Simulation summary

crystal & space group & functional & hot-electron cooling rate via polar phonon emission [eV/ps] & hot-electron scattering time for polar LO-phonon emission [fs] & eff. mass of a hot conduction-band electron [mₑ] & inverse effective permittivity 1/ε(∞) − 1/ε(0) for cooling by polar phonon emission \\
\hline
tetragonal Ba$_{2}$ZnN$_{2}$ & I4/mmm & r²SCAN+rVV10 & 7.308 & 5.0 & 0.702 & 0.1216 \\